According to DFT-HSE06, tetragonal NiAu2 [I4/mmm] has a calculated electronic band gap of 0.00 eV. At the DFT-r2SCAN level, cubic Nb11W5 [Pm-3m] shows a bare plasma frequency ω_pl of 7.60 eV, a v_F,rms of 6.15 ×10⁵ m/s and a bulk resistivity × electron mean free path of 5.75 ×10⁻¹⁶ Ω m². According to DFT-r2SCAN, Sc2CoZn3 [R-3m] (remark: metallic, and in good metals electrons carry most of the heat) has a Pugh's ratio B/G of 1.71, a longitudinal sound velocity of 5.42 km s⁻¹, a transverse sound velocity of 3.11 km s⁻¹, a mean sound velocity v_m of 3.45 km s⁻¹, a Θ_D of 410 K and a minimum lattice thermal conductivity of 1.0 W/m-K. At the DFT-r2SCAN level, hexagonal Y3RhPt2In3 [P-62m] shows a real permittivity ε′ at 633 nm of 2.6 and an imaginary part of the dielectric function at 633 nm of 16.